Simulation summary

HSE06 hybrid DFT predicts that MnFe2Ni [P4/mmm] (at 2.5 GPa) has a net magnetization of 2.70 μB per atom. WC gives H4PbNCl3 [R3] (+3.38% shear strain between [1-100] and [0001]) a calculated min. direct gap of 2.905 eV.